DFT results

[r²SCAN on HSE06 geometries] 2H-AlN, Ti–Li defect pair (Ti_{Al}–Li_{Al}), charge 0, spin 1/2, about Cs symmetry, nucleus: Al with 4 N at 1.87 to 1.91 Å, 1.89 Å from the atom with the most spin, mean of 2 alike: aluminum-27 nuclear quadrupole coupling eQV_zz/h = 5.16 MHz, Voronoi spin population of the atom = -0.005 electrons